Calculated properties

| Formula | Space group | System | Functional | Electron affinity [eV] |
|---|---|---|---|---|
| ZrPtSe4 | C2/m | free-standing 2D crystal, 2 layers | DFT (LDA) | 4.99 |